| Formula | Symmetry | Functional | Calculated band gap Eg [eV] |
|---|---|---|---|
| BaCd2AgGe | I4mm | DFT-HSE06 | 0.00 |